organosilica glass (SiCOH) with equimolar CH3 and Si (model composition Si<sub>22</sub>C<sub>22</sub>O<sub>33</sub>H<sub>66</sub>), reaction Si-CH3 + CH3OH → Si-OCH3 + CH4 of one molecule with one Si-CH3 bond, one typical bond, r = 1.84 Å, θ(Si–C–X) = 110°/111°/113°, nearest neighbors of attacked Si: 3 O and 1 C, of leaving C: 3 H and 1 Si by r2SCAN+rVV10 (remark: this method missed its lab check on reaction energies; the glass is a bond-switching model) => Gibbs free energy of reaction at 25 °C with the byproduct released to the gas phase and each gas at 1 bar -1.17 eV, Gibbs free energy of reaction at 400 °C with the byproduct released to the gas phase and each gas at 1 bar -1.04 eV, Gibbs free energy of reaction at 900 °C with the byproduct released to the gas phase and each gas at 1 bar -0.86 eV
NiAl Σ3 (112)[1-10] symmetric tilt grain boundary (CsCl-type structure), extension normal to the interface at 0 K, in-plane cell vectors frozen, 44-site bicrystal, minimum width 4.0 Å, interfaces 13 Å apart, 450 eV kinetic energy cutoff, strain relative to the solute-free bicrystal length, tensile stress positive by r²SCAN => normal stress σ at a strain of 15.75% 25.3 GPa, normal stress σ at a strain of 16.5% 24.4 GPa
amorphous In-Ga-Zn-O (In:Ga:Zn = 2:1:2), Zn atom (bonded to 4 O at 1.98 to 2.10 Å), defect-free quenched configuration #6 by r²SCAN (remark: such values missed their lab check; a learned potential made the glass) => QCC C_Q for Zn-67 6.8 MHz, quadrupolar asymmetry parameter η<sub>Q</sub> 0.23
amorphous In-Zn-O with In:Zn = 1:5, O atom (bonded to 4 Zn; 2.99 Å from the defect) at interstitial H (charge -1; as H on metal; nearest metals Zn at 1.7 Å, In at 1.9 Å, Zn at 2.7 Å, Zn at 2.8 Å and Zn at 3.0 Å) by r²SCAN (remark: such values missed their lab check; a learned potential made the glass; usually not the lowest form at this charge; includes a lasting rearrangement of the glass) => ¹⁷O NMR quadrupolar coupling parameter C_Q 2.64 MHz, quadrupolar asymmetry parameter η<sub>Q</sub> 0.39
clean rutile GeO<sub>2</sub>(110) surface, etch step NF3(g) → F (on 1 Ge) + NF2 (on 1 O) (NF3 breaking its N-F bond), 1.07 nm² surface cell by RPBE//r2SCAN+rVV10 (remark: not checked against measurements; sensitive to the slab's thickness) => ΔE‡ relative to the adsorbed reactants 0.52 eV, transition-state energy relative to the separated reactants 0.79 eV, reverse barrier 1.53 eV, overall energy barrier (largest rise from any state to a later one) 0.79 eV
bare Ir(111), ordered monolayer of the alcohol C12H26O (R-OH → RO* + ½ H2, R = dodecyl) by optB88-vdW on rev-vdW-DF2 geometries (remark: not checked against measurements; a thicker slab probably binds a little more strongly; a small difference, which magnifies errors) => differential reaction energy per molecule from 3.93 to 4.49 molecules/nm² (negative = favorable) -1.1 eV, differential reaction energy per molecule from 4.49 to 5.24 molecules/nm² (negative = favorable) -0.8 eV
NH<sub>2</sub>/H-terminated GaN(10-10) (one NH<sub>2</sub> on each surface Ga, one H on each surface N), band of the N-H stretch of hydrogen-bonded NH2 bonded to Ga (one mode per cell) at the reacting site after the step N-H* + HfCl4 → N-HfCl3* + HCl, cell area 1.0 nm² by rev-vdW-DF2 (remark: not checked against measurements; the product may have lower forms) => infrared intensity I<sub>⊥</sub> (per cell, field perpendicular to the surface plane) 0.6 km/mol
polar Pca2₁ phase of ZrO<sub>2</sub> with 6.25 cat.% Mg and 12.5 cat.% Nb, zero external stress, single Zr<sub>26</sub>Nb<sub>4</sub>Mg<sub>2</sub>O<sub>64</sub> SQS cell, concerted ferroelectric switching via tetragonal geometry by PBEsol (remark: the same calculation in r2SCAN+rVV10 missed its lab check; real films switch at far lower fields) => forward-switching intrinsic E<sub>c</sub>, from the steepest gradient of the energy–polarization path 7.3 MV/cm, intrinsic coercive field from max. dE/dP along the path, backward switching 9.6 MV/cm
Gd,F-codoped polar orthorhombic HfO<sub>2</sub> (Pca2₁) with Gd on 12.5% of cation sites and F on 6.25% of anion sites, fully relaxed Hf<sub>28</sub>Gd<sub>4</sub>O<sub>60</sub>F<sub>4</sub> supercell, one special quasi-random structure by r2SCAN+rVV10 => mean Bader charge on Gd atoms 2.22 e, mean Bader charge on Hf atoms 2.73 e, mean Bader charge on O atoms -1.37 e, mean Bader charge on F atoms -0.82 e
gaseous Zn(OAc)2, name: bis(acetato)zinc by G0W0@ωB97X-D3(BJ)//ωB97X-D3(BJ) => E<sub>B</sub> of occupied level 1 (numbered from the HOMO, degenerate levels grouped) 11.0 eV
alpha-Al2O3 (space group R-3c), Ni on Al's site, charge 0, spin 1/2, about C1 symmetry, nucleus: O with 3 Al at 1.85 to 1.96 Å and 1 Ni at 1.98 Å, 1.98 Å from the atom with the most spin by DD-PBE0 on HSE06 geometries => ¹⁷O hyperfine coupling (A<sub>xx</sub> + A<sub>yy</sub> + A<sub>zz</sub>)/3 -33.6 MHz, ¹⁷O anisotropic hfi parameter (A∥ − a)/2 -7.59 MHz, nuclear quadrupole coupling constant of ¹⁷O 2.65 MHz, N↑ − N↓ in the atom's Voronoi cell 0.035 electrons
monoclinic HfO2 (space group P21/c), W on Hf's site next to Zr on Hf's site, charge +1, spin 1/2, about C1 symmetry by DD-PBE0 on HSE06 geometries => total hafnium spin population 0.03 electrons, total oxygen spin population 0.21 electrons, total tungsten spin population 0.76 electrons, total zirconium spin population 0.00 electrons
bare (010) surface of NiSi (space group Pnma, b < a and b < c), surface Ni atom (bonded to 4 Si, and to C and Pt of the adsorbate; 0.3 Å above the adsorbate-free surface's top heavy atom) beside reacted Pt(MeCp)Me3 (split into C2H6Pt (on Ni and Si), C6H7 (on Ni and Si) and CH3 (on Si)), surface coverage 0.89 nm⁻² by PBEsol ΔSCF on r2SCAN+rVV10 geometries (remark: its lab check passed, but had no case like this; the thin slab distorts; the surface is metastable, as it has a lower form; its calibration, in a metal, may not carry over; other products may be lower) => Ni 2p3/2 binding energy (referenced to the Fermi level, calibrated to one measured line) 852.85 eV
Ni segregant at the Ta-terminated Mo(110)/WC-type TaN(0001) coincidence interface, solute coverage 1 atom per 1.05 nm², 15:14 coincidence cell, 0.4° rotation, TaN strained 1.4% and -0.7% by RPBE (remark: the same calculation in r2SCAN missed its lab check; an idealized interface, with no sites tried inside the TaN) => Rice-Wang change in work of separation per solute atom, solute on the Mo fracture surface (negative if embrittling) -0.36 eV
AlGa<sub>3</sub>P<sub>4</sub> (space group P-43m), interstitial Zn atom (Zn<sub>i</sub>), ordered alloy, under the most favorable growth conditions for the defect, Δμ_Zn = 0 eV relative to the elemental phase by r2SCAN with HSE06 band edges (remark: a lower state may be missing; not checked against measurements) => ΔE<sub>f</sub>(q = +2) with the Fermi energy at the VBM 0.33 eV, ΔE<sub>f</sub>(q = +1) with the Fermi energy at the VBM 1.63 eV, E<sub>form</sub> (E<sub>F</sub> at midgap) 2.62 eV
pseudomorphic Si<sub>0.5</sub>Ge<sub>0.5</sub>/Si(001), Si atom (bonded to 3 Si at 2.35 to 2.42 Å; 2.1 Å from the defect's centre; 2.0 Å into the Si from the interface) at a Si vacancy (charge -2; 3.4 Å into the Si from the interface) in a stack by r2SCAN ΔSCF on HSE06 geometries (remark: atoms' shifts narrowly missed their lab check; one small model of the interface; the frozen core made Si's shifts 12% too large in test molecules) => Si 2p BE shift vs. the same atom without the defect -0.90 eV
Co (space group P6<sub>3</sub>/mmc), uniaxial strain ε<sub>zz</sub>, z ⊥ (11-20), ε<sub>xx</sub> = ε<sub>yy</sub> = ε<sub>xy</sub> = 0 by RPBE (remark: past the first instability in PBEsol) => true stress in tension at 42% strain 27.3 GPa, true stress in tension at 45% strain 27.3 GPa, true stress in tension at 48% strain 27.1 GPa, true stress in tension at 51% strain 26.8 GPa, true stress in tension at 54% strain 26.9 GPa, true stress in tension at 57% strain 27.1 GPa
wurtzite AlN (space group P6<sub>3</sub>mc), O-Ti pair (O<sub>N</sub>–Ti<sub>Al</sub>), charge +1, spin 1/2, about Cs symmetry, nucleus: Ti with 3 N at 1.94 to 2.07 Å and 1 O at 2.10 Å, part of the defect and with the most spin by DD-PBE0 on HSE06 geometries (remark: not checked against measurements) => e²qQ/h of ⁴⁷Ti -30.7 MHz
OH-terminated α-cristobalite SiO<sub>2</sub>(101) with 4.9 single Si-OH groups per nm², band of the Si-O stretch of O bonded to Mg and Si (one mode per cell) at the reacting site after the step Mg-O-H* + HfCl4 → Mg-O-HfCl3* + HCl (earlier: MgCp2 binds at O-H and loses Cp as CpH, then H2O replaces the grafted group's Cp with OH, releasing CpH), cell area 1.6 nm² by PBEsol (remark: such values missed their lab check in r2SCAN+rVV10; the product may have lower forms) => harmonic frequency 1088 cm-1
gallium and phosphorus co-doped Hf<sub>0.5</sub>Zr<sub>0.5</sub>O<sub>2</sub>, monoclinic P21/c polymorph, 6.25% and 6.25% of cation sites respectively, fully relaxed Hf<sub>14</sub>Zr<sub>14</sub>Ga<sub>2</sub>P<sub>2</sub>O<sub>64</sub> supercell, one special quasi-random structure by r²SCAN (remark: not checked against measurements) => tr(ε<sub>∞</sub>)/3 4.52
AlV<sub>2</sub>C (space group P6<sub>3</sub>/mmc), W hopping between interstitial positions by r²SCAN (remark: not checked against measurements; a structure wasn't relaxed in its final electronic state) => migration energy in the (001) plane 1.21 eV, upper limit on the migration energy for diffusion in all three dimensions 4.61 eV, dissolution energy of W at the rate-limiting saddle point (reference: bulk tungsten) 5.99 eV, E<sub>int</sub> − E<sub>min</sub>, with E<sub>int</sub> for the true interstitial and E<sub>min</sub> for the lowest-energy form, on a host site 0.37 eV, direct interstitial hopping barrier (no intermediate substitutional configuration) 0.99 eV
GaSb (space group F-43m), Ga primary knock-on atom (PKA), E<sub>recoil</sub> = 6.91 eV, single run, T = 0 K, N = 144 atoms, CN = 4 (Sb), PKA direction [0.34 0.92 -1], 49° off the PKA→Sb bond vector, impact parameter b = 1.1 Å to Ga 4.2 Å ahead by HSE06 on r2SCAN geometries (remark: not checked against measurements) => E<sub>stored</sub> (relaxed defect configuration) 4.66 eV
gaseous CrO2(OEt)2⁺, doublet, cation of: diethoxodioxochromium by ωB97X-D3(BJ) (remark: the ion is at best metastable) => stockholder (Hirshfeld) charge on Cr 0.85 e, net Hirshfeld charge on each monatomic O ligand of the central Cr -0.21 e, least positive Hirshfeld charge on one ethoxo ligand 0.13 e, most positive Hirshfeld charge on one ethoxo ligand 0.45 e, Hirshfeld spin density on Cr -0.09, spin population (Hirshfeld) of each terminal oxygen attached to the central chromium 0.07
amorphous In-Ga-Zn-O (In:Ga:Zn = 4:1:1), O atom (bonded to 3 In and 1 Ga; 3.37 Å from the defect) at an O vacancy (charge +2; the missing O was bonded to 3 In; nearest metals In at 2.3 Å, In at 2.4 Å, In at 2.8 Å, In at 3.6 Å and In at 3.6 Å) by HSE06 on r2SCAN geometries (remark: such values missed their lab check; a learned potential made the glass; includes a lasting rearrangement of the glass; the sign means little, as η is near 1) => ¹⁷O NMR quadrupolar coupling parameter C_Q -3.97 MHz